DFT results

C2GeSi2Sn(11-20) (P3m1), 7.0 Å slab / GGA-PBEsol / E_surf 1.1 J m-2
As2Au4PPb2Sb (Cm) / GGA-PBE / formation enthalpy 0.1 eV atom⁻¹